Formula, Symmetry, System, Method, Cleavage energy E_cl [J m⁻²]
WMoS3Se, Cm, "sheet, 2 layers", r2SCAN+D3(BJ), 0.5
HfSSe, P3m1, "sheet, 3 layers", PBE+D3(BJ), 0.4